First-principles data

gaseous Ni(OMe)2, name: dimethoxonickel | r2SCAN-D4//ωB97X-D3(BJ) (remark: not checked against measurements) | VIE: 8.74 eV | vertical electron affinity (VEA): 0.98 eV | adiabatic electron affinity: 1.32 eV | vertical detachment energy of the anion: 1.64 eV
gaseous ZnEt(OH), name: ethyl(hydroxo)zinc | CCSD(T)//ωB97X-D3(BJ) (remark: not checked against measurements) | VIE: 10.07 eV | adiabatic IE: 9.41 eV
gaseous Ge(NMe2)4, name: tetrakis(dimethylamino)germane | PBE0-D3(BJ)//ωB97X-D3(BJ) (remark: not checked against measurements) | VIE: 7.26 eV | adiabatic IE: 6.93 eV
gaseous BH(NMe3), name: hydrido(trimethylamine)boron | r2SCAN-D4//ωB97X-D3(BJ) (remark: not checked against measurements; a ground state's spin is unsure) | VIE: 5.84 eV | adiabatic IE: 5.39 eV
gaseous TiH2Cl, name: chlorodihydridotitanium | B2GP-PLYP-D3(BJ)//ωB97X-D3(BJ) (remark: not checked against measurements) | VIE: 8.99 eV | IE_ad (rearranged cation structure): 7.37 eV | vertical electron affinity (VEA): 1.15 eV | adiabatic electron affinity: 1.47 eV | vertical detachment energy of the anion: 1.76 eV
gaseous MgH(NH2), name: amidohydridomagnesium | PBE0-D3(BJ)//ωB97X-D3(BJ) (remark: not checked against measurements) | VIE: 8.76 eV | adiabatic IE: 8.47 eV
gaseous Ta(SiMe3)F4, name: tetrafluoro(trimethylsilyl)tantalum | PBE0-D3(BJ)//ωB97X-D3(BJ) (remark: not checked against measurements) | VIE: 9.39 eV | IE_ad (rearranged cation structure): 7.64 eV | vertical electron affinity (VEA): 0.54 eV | adiabatic electron affinity: 1.16 eV | vertical detachment energy of the anion: 1.99 eV
gaseous AlH2(OEt), name: ethoxodihydridoaluminium | B2GP-PLYP-D3(BJ)//ωB97X-D3(BJ) (remark: not checked against measurements) | VIE: 10.62 eV | adiabatic IE: 9.71 eV | adiabatic electron affinity: 0.05 eV | vertical detachment energy of the anion: 0.85 eV
gaseous MnI(CO)3, name: tricarbonyliodomanganese | PBE0-D3(BJ)//ωB97X-D3(BJ) (remark: not checked against measurements; the double hybrid and the other functionals disagree; a ground state's spin is unsure) | VIE: 8.93 eV
gaseous MnOCl2, name: dichlorooxomanganese | CCSD(T)//ωB97X-D3(BJ) (remark: not checked against measurements; spin-contaminated) | VIE: 10.74 eV | IE_ad (rearranged cation structure): 10.58 eV | vertical electron affinity (VEA): 2.85 eV
gaseous BH(NEt2), name: (diethylamido)hydridoboron | ωB97M-V//ωB97X-D3(BJ) (remark: not checked against measurements) | VIE: 7.24 eV | adiabatic IE: 5.92 eV
gaseous ZnEt(OEt), name: ethoxo(ethyl)zinc | B2GP-PLYP-D3(BJ)//ωB97X-D3(BJ) (remark: not checked against measurements) | VIE: 9.31 eV | adiabatic IE: 8.90 eV
gaseous Ge(NH2)4, name: tetraaminogermane | ωB97M-V//ωB97X-D3(BJ) (remark: not checked against measurements) | VIE: 9.28 eV | adiabatic IE: 8.58 eV
gaseous CH2tBu, name: neopentyl radical | ωB97M-V//ωB97X-D3(BJ) (remark: not checked against measurements) | VIE: 8.09 eV | IE_ad (rearranged cation structure): 6.37 eV | vertical detachment energy of the anion: 0.55 eV
gaseous AsOBr2, name: dibromooxoarsenic | PBE0-D3(BJ)//ωB97X-D3(BJ) (remark: not checked against measurements) | VIE: 10.10 eV | IE_ad (rearranged cation structure): 9.11 eV | vertical electron affinity (VEA): 3.53 eV | adiabatic electron affinity: 4.09 eV | vertical detachment energy of the anion: 4.40 eV
gaseous InH(OiPr), name: hydrido(isopropoxo)indium | PBE0-D3(BJ)//ωB97X-D3(BJ) (remark: not checked against measurements) | VIE: 7.63 eV | adiabatic IE: 6.72 eV | vertical electron affinity (VEA): 1.23 eV | adiabatic electron affinity: 1.78 eV | vertical detachment energy of the anion: 2.13 eV